Calculations on an O atom (bonded to 1 In and 3 Zn; 3.74 Å from the defect) at an O vacancy holding one H (charge -1; as H on metal; the missing O was bonded to 1 In and 3 Zn; nearest metals Zn at 1.7 Å, Zn at 1.9 Å, Zn at 2.6 Å, In at 3.1 Å and Ga at 3.3 Å) in amorphous InGaZnO4 with r²SCAN (remark: such values missed their lab check; a learned potential made the glass; metals trap two of the electrons, and in HSE06 such forms are almost never as stable as charge +1) yield a quadrupole coupling C_Q of ¹⁷O of -2.37 MHz and a field-gradient asymmetry η of 0.73.